| Formula | System | Theory | Remark | Result |
|---|---|---|---|---|
| MeOH adsorbed on α-cristobalite SiO2(101) with 4.9 NH2 per nm² | coverage 0.61 per nm², intact | r²SCAN+rVV10 | the surface is metastable, as it has a lower form | shortest O-H···N hydrogen bond length, from adsorbate H to acceptor N 1.94 Å; maximum change in O–H bond length upon adsorption 0.018 Å; maximum change in C–H bond length upon adsorption 0.004 Å; maximum change in C–O bond length upon adsorption -0.002 Å |
| EtOH adsorbed on GaN(10-10), with one NH2 on each top Ga and one H on each top N | coverage 1.01 per nm², intact | r²SCAN+rVV10 | - | shortest O-H···N hydrogen bond length, from adsorbate H to acceptor N 1.67 Å; maximum change in O–H bond length upon adsorption 0.056 Å |
| iPrOH adsorbed on Ge(100)-(2×1), with one OH and one H on each dimer, and every OH on the same side of the row | coverage 0.78 per nm², intact | r²SCAN+rVV10 | - | shortest O-H···O hydrogen bond length, from surface H to acceptor O 1.71 Å; maximum change in O–H bond length upon adsorption 0.016 Å |
| NH2 adsorbed on AlN(10-10), with one OH on each top Al and one H on each top N | coverage 1.08 per nm², intact | r²SCAN+rVV10 | the surface is metastable, as it has a lower form | shortest N-H···O hydrogen bond length, from adsorbate H to acceptor O 2.12 Å; maximum change in N–H bond length upon adsorption 0.004 Å |
| SiH2(NHtBu)2 adsorbed on hydroxylated β-Ga2O3(010), with 5.8 terminal OH and 5.8 bridging OH per nm² | coverage 0.49 per nm², intact | r²SCAN+rVV10 | - | shortest donor-H-to-acceptor distance in O-H···N hydrogen bonds from the surface 2.02 Å; maximum change in Si–H bond length upon adsorption 0.032 Å; maximum change in Si–N bond length upon adsorption -0.022 Å; maximum change in C–N bond length upon adsorption 0.016 Å |